crystal  symmetry  system  theory  remark  (1+/1−) transition level above the valence band [eV]  (1+/1−) transition level below the conduction band [eV]
HfO2  P42/nmc  Y on Hf's site  HSE06  the host's gap may be too narrow; set by a bond between the host's own atoms, which hardly bind the guest; not checked against measurements  1.47  4.87